First-principles data

According to LAK on r²SCAN geometries, a Ga atom (bonded to 5 O; 3.08 Å from the defect) at interstitial H (charge +1; as a hydroxyl; nearest metals Ga at 2.5 Å, In at 2.7 Å, In at 2.8 Å, Ga at 3.1 Å and In at 3.1 Å) in InGaZnO4 in the amorphous phase (remark: such values missed their lab check; a learned potential made the glass; the sign means little, as η is near 1) has a ⁷¹Ga quadrupole coupling constant (C_Q) of -11.6 MHz.
At the LAK on r²SCAN geometries level, a Ga atom (bonded to 5 O; 3.55 Å from the defect) at an O vacancy holding one H (charge +1; as H on metal; the missing O was bonded to 1 In, 1 Ga and 1 Zn; nearest metals Ga at 1.8 Å, Zn at 1.9 Å, In at 2.2 Å, In at 3.5 Å and Ga at 3.5 Å) in amorphous mixed oxide of indium, gallium and zinc in the atomic proportions 2:1:2 (remark: such values missed their lab check; a learned potential made the glass) shows a ⁷¹Ga quadrupole coupling constant (C_Q) of 16.1 MHz.